Computed values

hydroxylated wz-ZnO(0001) (5.6 μ-OH nm⁻²), surface Zn atom (bonded to 4 O; 1.3 Å below the adsorbate-free surface's top heavy atom; one of 3 alike) beside intact adsorbed Hf(NMe2)4, coverage 0.92 per nm²; r2SCAN ΔSCF on r2SCAN+rVV10 geometries (remark: its lab check passed, but had no case like this; the slab has an unscreened polarization field; the slab's own field lowers the top's lines by roughly 0.2 eV against the substrate's; a bond of the surface opens); initial-state part of BE(Zn 2p3/2) − BE(substrate Zn 2p3/2) 0.30 eV